Computed values

crystal; space group; functional; theoretical minimum direct band gap [eV]
Al3PAs2; P3m1; DSH; 3.120